formula; method; remark; Schottky barrier Φn [eV]; Schottky barrier Φp [eV]
V2O5 (001) contacted by Co2Si (001); r2SCAN+rVV10 with HSE06 band edges; this method failed a lab check: a barrier's change between two metals on one substrate; 0.33; 2.51